| Formula | Symmetry | Functional | Result |
|---|---|---|---|
| La3AcZr4O14 | R-3m | r²SCAN shifted to the HSE06 gap | long-wavelength index of refraction 2.03; electronic dielectric constant 4.11; refractive index at a wavelength of 589 nm 2.06; long-wavelength refractive-index anisotropy 0.005; birefringence at a wavelength of 589 nm 0.006; Abbe no. 40 |
| GaZn3Y2 | Pmm2 | DFT (r2SCAN) | 11 component of the elastic stiffness tensor in Voigt notation 99.3 GPa; 12 component of the elastic stiffness tensor in Voigt notation 49.8 GPa; 13 component of the elastic stiffness tensor in Voigt notation 47.6 GPa; 22 component of the elastic stiffness tensor in Voigt notation 170 GPa; 23 component of the elastic stiffness tensor in Voigt notation 40.4 GPa; 33 component of the elastic stiffness tensor in Voigt notation 173 GPa |
| Ga2WTi2 | P4/mbm | DFT (r2SCAN) | occupation n_3d per Ti atom 2.9; Ti 3d-band center vs. EF (occupied states) -1.41 eV; occupation n_5d per W atom 5.0; W 5d-band center vs. EF (occupied states) -1.54 eV; occupation n_4s per Ga atom 1.1; Ga 4s-band center vs. EF (occupied states) -6.89 eV |
| VMg3O4 | Pm-3m | r²SCAN+U shifted to the HSE06 gap | threshold energy for direct absorption of 10 per micrometer 5.07 eV; direct absorption coefficient at 589 nm 0.00 per μm; limiting efficiency of a 0.5-micrometre-thick solar cell based on the direct absorption spectrum 0.1 % |
| Ga2Cu3Sr | P6/mmm | DFT (r2SCAN) | absorption cross section per unit volume of a small sphere in water from 400 to 700 nm 21 μm²/μm³; absorption cross section per unit volume of a small sphere in water from 700 to 1350 nm 5.6 μm²/μm³ |
| Ga4Pd4Sr3 | I-43m | DFT (r2SCAN) | plasma energy 2.75 eV; rms Fermi velocity ⟨v_F²⟩^(1/2) 5.09 ×10⁵ m/s; product of resistivity and mean free path 34.5 ×10⁻¹⁶ Ω m² |
| Li4NaCl5 | C2/m | r²SCAN shifted to the HSE06 gap | threshold energy for direct absorption of 1 per micrometer 7.39 eV; computed onset energy in excess of the band gap Eg 0.01 eV; threshold energy for direct absorption of 10 per micrometer 7.94 eV; direct absorption coefficient at 589 nm 0.00 per μm; limiting efficiency of a 0.5-micrometre-thick solar cell based on the direct absorption spectrum 0.0 % |
| TiInCu3Se4 | P2_1/m | r²SCAN shifted to the HSE06 gap | refractive index at 589 nm approximately along c* 3.35; b-axis refractive index at 589 nm 3.38; principal refractive index at 589 nm (3° from a) 3.73 |